First-principles data

compound	symmetry	case	method	volume [Å³ per atom]
Hf2CuAl3	Cm	ε_biax = -3% in the (001) plane	PET-MAD-S 1.6 (machine-learned potential)	16.1